- In3NAs2 (I-4m2): MS0 computed E_gap 0.0 eV